DFT results

Calculations on SiI2 adsorbed on the Cu(111) surface with detailed balance with unit sticking on r2SCAN+rVV10//rev-vdW-DF2 (remark: the same calculation in rev-vdW-DF2 missed its lab check on binding energies; some starts fell apart, so it may be short-lived) yield a log₁₀ of the desorption rate coefficient in s⁻¹ at 200 °C of -12.1, a log₁₀ of the desorption rate coefficient in s⁻¹ at 300 °C of -7.1 and a log₁₀ of the desorption rate coefficient in s⁻¹ at 400 °C of -3.6.
Calculations on CH3 adsorbed on the silicon-terminated (021) face of the C49 polymorph of TiSi2 (a axis shortest, b axis longest) with detailed balance with unit sticking on r2SCAN+rVV10//rev-vdW-DF2 (remark: the same calculation in rev-vdW-DF2 missed its lab check on binding energies) yield a log₁₀ of the desorption rate coefficient in s⁻¹ at 200 °C of -10.7, a log₁₀ of the desorption rate coefficient in s⁻¹ at 300 °C of -6.0 and a log₁₀ of the desorption rate coefficient in s⁻¹ at 400 °C of -2.7.
With detailed balance with unit sticking on RPBE//rev-vdW-DF2, we obtain for AlH2Cl adsorbed on the Ru(0001) surface (remark: the same calculation in rev-vdW-DF2 missed its lab check on binding energies) a log₁₀ of the desorption rate coefficient in s⁻¹ at 200 °C of -14.0, a log₁₀ of the desorption rate coefficient in s⁻¹ at 300 °C of -8.7 and a log₁₀ of the desorption rate coefficient in s⁻¹ at 400 °C of -5.0.
Calculations on SiF3N(CH3)2 on Si-terminated Mo3Si(110) with detailed balance with unit sticking on optB88-vdW//rev-vdW-DF2 (remark: the same calculation in rev-vdW-DF2 missed its lab check on binding energies) yield a log₁₀ of the desorption rate coefficient in s⁻¹ at 200 °C of 10.7, a log₁₀ of the desorption rate coefficient in s⁻¹ at 300 °C of 11.8 and a log₁₀ of the desorption rate coefficient in s⁻¹ at 400 °C of 12.5.
Calculations on MoOF3 adsorbed on the Mo(321) surface with detailed balance with unit sticking on RPBE//rev-vdW-DF2 (remark: the same calculation in rev-vdW-DF2 missed its lab check on binding energies) yield a log₁₀ of the desorption rate coefficient in s⁻¹ at 200 °C of -17.1, a log₁₀ of the desorption rate coefficient in s⁻¹ at 300 °C of -10.7 and a log₁₀ of the desorption rate coefficient in s⁻¹ at 400 °C of -6.3.
With detailed balance with unit sticking on r2SCAN+rVV10//rev-vdW-DF2, we obtain for CH2NH adsorbed on the Ir(111) surface (remark: the same calculation in rev-vdW-DF2 missed its lab check on binding energies) a log₁₀ of the desorption rate coefficient in s⁻¹ at 200 °C of -4.1, a log₁₀ of the desorption rate coefficient in s⁻¹ at 300 °C of -0.3 and a log₁₀ of the desorption rate coefficient in s⁻¹ at 400 °C of 2.4.
With detailed balance with unit sticking on r2SCAN+rVV10//rev-vdW-DF2, we obtain for CH3CH(CH3)NH2 adsorbed on Al/Ni-terminated NiAl(110) (remark: the same calculation in rev-vdW-DF2 missed its lab check on binding energies) a log₁₀ of the desorption rate coefficient in s⁻¹ at 200 °C of 4.4, a log₁₀ of the desorption rate coefficient in s⁻¹ at 300 °C of 6.5 and a log₁₀ of the desorption rate coefficient in s⁻¹ at 400 °C of 8.0.
With detailed balance with unit sticking on rev-vdW-DF2, we obtain for MoF3 on Si-terminated Mo5Si3(110) (remark: this method missed its lab check on binding energies) a log₁₀ of the desorption rate coefficient in s⁻¹ at 200 °C of -16.8, a log₁₀ of the desorption rate coefficient in s⁻¹ at 300 °C of -10.7 and a log₁₀ of the desorption rate coefficient in s⁻¹ at 400 °C of -6.4.
With detailed balance with unit sticking on optB88-vdW//rev-vdW-DF2, we obtain for SiF2 adsorbed on CsCl-type RuSi(110) with Ru/Si termination (remark: the same calculation in rev-vdW-DF2 missed its lab check on binding energies) a log₁₀ of the desorption rate coefficient in s⁻¹ at 200 °C of -6.3, a log₁₀ of the desorption rate coefficient in s⁻¹ at 300 °C of -2.3 and a log₁₀ of the desorption rate coefficient in s⁻¹ at 400 °C of 0.4.
With detailed balance with unit sticking on r2SCAN+rVV10//rev-vdW-DF2, we obtain for cyclo-[CH(SiCl3)CHCHCHCH] on Si-terminated CoSi2(111) (remark: the same calculation in rev-vdW-DF2 missed its lab check on binding energies) a log₁₀ of the desorption rate coefficient in s⁻¹ at 200 °C of 9.3, a log₁₀ of the desorption rate coefficient in s⁻¹ at 300 °C of 10.7 and a log₁₀ of the desorption rate coefficient in s⁻¹ at 400 °C of 11.7.
Calculations on the Al(N(CH3)2)2Cl surface species on the Al-terminated (110) facet of Al3Ta with detailed balance with unit sticking on rev-vdW-DF2 (remark: this method missed its lab check on binding energies) yield a log₁₀ of the desorption rate coefficient in s⁻¹ at 200 °C of -12.4, a log₁₀ of the desorption rate coefficient in s⁻¹ at 300 °C of -6.8 and a log₁₀ of the desorption rate coefficient in s⁻¹ at 400 °C of -2.8.
Calculations on RhF6 adsorbed on the Rh(111) surface with detailed balance with unit sticking on optB88-vdW//rev-vdW-DF2 (remark: the same calculation in rev-vdW-DF2 missed its lab check on binding energies) yield a log₁₀ of the desorption rate coefficient in s⁻¹ at 200 °C of -29.3, a log₁₀ of the desorption rate coefficient in s⁻¹ at 300 °C of -21.5 and a log₁₀ of the desorption rate coefficient in s⁻¹ at 400 °C of -16.0.
Calculations on Ni(CO)4 adsorbed on the Ni(111) surface with detailed balance with unit sticking on RPBE//rev-vdW-DF2 (remark: the same calculation in rev-vdW-DF2 missed its lab check on binding energies; some starts fell apart, so it may be short-lived) yield a log₁₀ of the desorption rate coefficient in s⁻¹ at 200 °C of 5.5, a log₁₀ of the desorption rate coefficient in s⁻¹ at 300 °C of 7.5 and a log₁₀ of the desorption rate coefficient in s⁻¹ at 400 °C of 8.9.
Calculations on CH3NH2 adsorbed on Mo/N-terminated β-Mo2N(001) with detailed balance with unit sticking on r2SCAN+rVV10//rev-vdW-DF2 (remark: the same calculation in rev-vdW-DF2 missed its lab check on binding energies) yield a log₁₀ of the desorption rate coefficient in s⁻¹ at 200 °C of 1.0, a log₁₀ of the desorption rate coefficient in s⁻¹ at 300 °C of 3.7 and a log₁₀ of the desorption rate coefficient in s⁻¹ at 400 °C of 5.6.
With detailed balance with unit sticking on optB88-vdW//rev-vdW-DF2, we obtain for BH2F adsorbed on the W(110) surface (remark: the same calculation in rev-vdW-DF2 missed its lab check on binding energies) a log₁₀ of the desorption rate coefficient in s⁻¹ at 200 °C of -4.8, a log₁₀ of the desorption rate coefficient in s⁻¹ at 300 °C of -1.0 and a log₁₀ of the desorption rate coefficient in s⁻¹ at 400 °C of 1.6.
With detailed balance with unit sticking on r2SCAN+rVV10//rev-vdW-DF2, we obtain for Al/Co-terminated CoAl(110) with adsorbed AlCl2F (remark: the same calculation in rev-vdW-DF2 missed its lab check on binding energies; some starts fell apart, so it may be short-lived; the slab's lower magnetic state isn't used) a log₁₀ of the desorption rate coefficient in s⁻¹ at 200 °C of -6.4, a log₁₀ of the desorption rate coefficient in s⁻¹ at 300 °C of -2.4 and a log₁₀ of the desorption rate coefficient in s⁻¹ at 400 °C of 0.5.